{"formula": "m-HfO2", "case": "magnesium substitutional on hafnium paired with copper at an interstitial site (Mg_Hf–Cu_i), charge 0, spin 1/2, about C1 symmetry, nucleus: Cu with 4 O at 1.90 to 1.95 Å, 1 Mg at 2.46 Å and 1 Hf at 2.65 Å, part of the defect and with the most spin", "xc": "HSE06", "remark": "transition-metal guests' couplings missed their lab check; much of the isotropic part may be the PAW potential's error; the orbital term is left out, and may be large", "copper-63 hyperfine interaction along the principal axis of weakest coupling [MHz]": -76.5, "⁶³Cu principal hyperfine coupling constant (intermediate in magnitude) [MHz]": -92.5, "largest-magnitude principal value of the ⁶³Cu hyperfine tensor [MHz]": -880, "core-electron part A1c of the ⁶³Cu contact hyperfine coupling [MHz]": -202}